DFT results

Cu3TeS3F (space group R3m)
functional: HSE06
remark: doubtful
me*: 0.54 m_e

Ba2Al3InO8 (space group P3)
functional: PBEsol
me*: 0.46 m_e

TeBr (space group P-1), on the lattice of TeI
functional: r²SCAN+SOC
me*: 0.40 m_e

double perovskite Cs2NaYBr6, +1.6% biaxial strain in the (001) plane
functional: PBEsol
me*: 1.27 m_e

Sb2STe2 (space group Cm)
functional: r2SCAN
me*: 0.17 m_e

C8H18N2O4 (space group C2/m)
functional: r²SCAN+rVV10
me*: 2.03 m_e

GeSi11 (space group P31m)
functional: PBEsol
remark: doubtful: the gap is so narrow that the bands may be inverted
me*: 0.27 m_e

InSeF (space group C2/m)
functional: rev-vdW-DF2
me*: 0.22 m_e

Sc2Si4O11 (space group P-1), at 6 GPa
functional: MGGAC
me*: 1.20 m_e

MgCd5S5Se (space group P3m1)
functional: PBEsol
me*: 0.12 m_e

Cs2BaF4 (space group I4/mmm)
functional: r2SCAN
me*: 0.50 m_e

P2S3 (space group Pnma)
functional: MGGAC
me*: 0.45 m_e